Computed values

Q: What does r2SCAN+rVV10 shifted to the HSE06 gap give for C11H15LaO10 [P-1]?
A: The refractive index at 589 nm for light polarized at 23° to a is 1.59, the 589 nm refractive index for polarization 34° off the c-axis is 1.76 and the principal refractive index at 589 nm (41° from b) is 1.79.

Task: estimate the DFT (r2SCAN) result for BaPd2Ge [Cmcm].
Answer: ΔH_f -0.68 eV atom⁻¹

Task: estimate the r2SCAN+rVV10 result for PbErInCl6 [P-31c].
Answer: 6s orbital population per Pb atom (occupied states) 2.0, band center ε_6s − E_VBM of occupied Pb states -6.55 eV, 6p orbital population per Pb atom (occupied states) 1.2, 5d orbital population per Er atom (occupied states) 1.7, 5s orbital population per In atom (occupied states) 2.0 and band center ε_5s − E_VBM of occupied In states -1.71 eV

Q: What does DFT (r2SCAN) give for Sr4GeN4 [P21/c]?
A: The V/N is 18.3 Å³ per atom.

Task: estimate the DFT (r2SCAN) result for BaLaRuIn2 [P4/mmm].
Answer: R(450 nm) 45 %, R(550 nm) 46 %, R(633 nm) 41 % and R(650 nm) 41 %

Task: estimate the DFT (r2SCAN) result for CaNi3PdB [P6/mmm].
Answer: worst-axis ρ_0λ 18.1 ×10⁻¹⁶ Ω m²

Q: What does hybrid DFT (HSE06) give for AgInTiS3 [Cmcm]?
A: The computed E_g^dir is 0.42 eV, the computed band-gap energy (incl. SOC) is 0.42 eV and the computed lowest direct bandgap including spin-orbit interaction is 0.42 eV.

Task: estimate the DFT (r2SCAN) result for Sc2MgAg2 [P4/mbm].
Answer: spectral width of the hyperbolic regime 0.00 eV and absorptive part ε_2 of the interband dielectric function averaged from 800 to 2500 nm 34

Task: estimate the DFT (r2SCAN) result for U4C2N [R-3m].
Answer: perceptual lightness L* 74, a* coordinate in CIELAB color space -1, b* value -1 and CIE 1976 a,b chroma 1

Q: What does DFT (r2SCAN) give for LaCuAl [P-62m]?
A: The perceptual lightness L* is 81, the a* coordinate in CIELAB color space is -1, the b* value is 2 and the CIE 1976 a,b chroma is 3.

Q: What does DFT (r2SCAN) give for Zr3Cu4Sn6 [I4/mmm]?
A: The orbital-resolved DOS at E_F for Zr 4d (eV⁻¹ per Zr atom) is 0.65, the orbital-resolved DOS at E_F for Cu 3d (eV⁻¹ per Cu atom) is 0.057, the orbital-resolved DOS at E_F for Sn 5s (eV⁻¹ per Sn atom) is 0.016 and the orbital-resolved DOS at E_F for Sn 5p (eV⁻¹ per Sn atom) is 0.15.

Task: estimate the DFT (r2SCAN) result for ScMg2Pd2Zn2 [C2/m] (remark: metallic, and in good metals electrons carry most of the heat).
Answer: bulk-to-shear modulus ratio 3.01, longitudinal sound velocity v_L 4.48 km s⁻¹, transverse acoustic velocity 2.15 km s⁻¹, Debye velocity 2.41 km s⁻¹, Debye temperature θ_D 282 K and κ_min 0.75 W/(m K)

Task: estimate the DFT (r2SCAN) result for VRuIr [Cmcm].
Answer: average QTAIM charge of V 1.18 e, average QTAIM charge of Ru -0.28 e and average QTAIM charge of Ir -0.90 e

Q: What does r2SCAN+U shifted to the HSE06 gap give for AgNiP4O12 [C2/c]?
A: The refractive index at 589 nm for light polarized at 15° to a is 1.67, the index of refraction for b-polarized light (589 nm) is 1.84 and the 589 nm refractive index for polarization 12° off the c-axis is 1.87.

Q: What does DFT (r2SCAN) give for Ca3MgRh [C2/m]?
A: The average QTAIM atomic volume of Ca is 18.5 Å³, the average QTAIM atomic volume of Mg is 36.7 Å³ and the average QTAIM atomic volume of Rh is 52.3 Å³.

Task: estimate the DFT (r2SCAN) result for WIr2Zn2 [Cmmm].
Answer: ΔH_f -0.25 eV atom⁻¹